Formula; Symmetry; Case; Theory; Remark; Result
rhombohedral Cd3BeS3Se; R3m, #160; -; PBEsol; -; V/N 22 Å³ per atom
cubic MgZnAl4O8; F-43m, #216; (001)-plane biaxial strain: +3.6%, cell clamped out of plane; MACE-MPA-0+D3(BJ) (machine-learned potential); -; "energy difference ΔE with respect to the unstrained lattice 30.91 meV/atom; direction-averaged in-plane stress σip (positive for tension) 13.23 GPa"
monoclinic HfVO4; Pc, #7; -; PET-OMat-S (machine-learned potential); -; V/N 11 Å³ per atom
CoNiAl2; P4/mmm; +3% biaxial strain in the (001) plane; PBEsol; -; "electronic DOS in a window of about ±0.2 eV centered on the Fermi energy 0.479 states/eV per atom; ⟨vF⟩ 4.683 10⁵ m/s; spin polarization P close to the Fermi level 22.08 %; maximum site-projected spin moment 0.484 μB; direction-averaged in-plane stress σip (positive for tension) 4.496 GPa"
monoclinic YAl3B2N6; Cm, #8; -; rev-vdW-DF2; -; average nearest-neighbor distance at the 4-coordinate Y site 2.256 Å
rhombohedral antimony(III) sulfide; R-3m, #166; (0001) plane strained biaxially by -2.4%; PBE+D3(BJ); -; softest optical mode frequency at q = 0 (negative if unstable) 58.65 cm^-1
GeSb2Se4; R-3m; -1.5% biaxial strain in the (0001) plane; PBE; doubtful; electronic DOS in a window of about ±0.2 eV centered on the Fermi energy 0.366 states/eV per atom
trigonal MgZnO2; P3m1, #156; P3m1-type order, 38% pairs of dissimilar atoms; PBE; -; V/N 12 Å³ per atom